First-principles data

| Crystal | Symmetry | System | Functional | Remark | γ_surf [J/m²] |
|---|---|---|---|---|---|
| Zr5Si3B | P63/mcm | (10-12) surface | r2SCAN | - | 2.0 |
| chalcopyrite CuGaS2 | - | (101) facet | r2SCAN+rVV10 | - | 0.8 |
| La3PtSn | Pnma, orthorhombic | (102) facet | r2SCAN+rVV10 | - | 1.1 |
| cubic MoF6 | - | (110) facet | r2SCAN+rVV10 | - | 0.0 |
| CdBeSi2N4 | I-4, tetragonal | (101) facet | r2SCAN | may be polar | 2.2 |
| Mg2ZrCu | I4/mmm, tetragonal | (116) facet | r2SCAN | - | 1.5 |
| CaTi2Rh3 | P4/mmm | (001) surface | r2SCAN | - | 0.8 |
| Sn4(C2O4)(PO4)2 | P2_1/c, monoclinic | (001) facet | r2SCAN | - | 0.4 |
| ZnGa2SiP4 | I-42m, tetragonal | (211) facet | r2SCAN | - | 1.0 |
| Ti2Ni3Ge | P6_3/mmc, hexagonal | (10-11) facet | r2SCAN | - | 2.1 |
| OsBe7Ge8As16 | P1, triclinic | (01-1) facet | r2SCAN | - | 0.8 |
| V6CoRh | Pm-3, cubic | (111) facet | r2SCAN | - | 3.0 |
| MgCu5 | F-43m, cubic | (111) facet | r2SCAN | - | 1.4 |
| Ru2IrB2 | P4/mbm, tetragonal | (100) facet | r2SCAN | - | 2.6 |
| BaSn3O4 | P-62c | (11-20) surface | r2SCAN | - | 0.5 |
| CaNi2Ge2 | I4/mmm, tetragonal | (105) facet, spin-unpolarized | r2SCAN | - | 1.2 |
| PSe | P2_1/c, monoclinic | (10-1) facet | r2SCAN+rVV10 | - | 0.1 |
| SrRhAl4Si2 | P4/mmm, tetragonal | (102) facet | r2SCAN | - | 1.0 |
| CsLuCdTe3 | Cmcm, orthorhombic | (130) facet | r2SCAN+rVV10 | - | 0.4 |
| D019 Fe3Ga | P6_3/mmc, hexagonal | (0001) facet | r2SCAN | - | 1.9 |
| B2 HfOs | - | (210) facet | r2SCAN | - | 3.1 |
| orthorhombic GeSe | - | (201) facet | r2SCAN+rVV10 | - | 0.3 |
| AgZn3InS5 | C2221 | (011) surface | r2SCAN+rVV10 | - | 0.6 |
| TaGeSi | P3_212, trigonal | (11-20) facet | r2SCAN | - | 1.9 |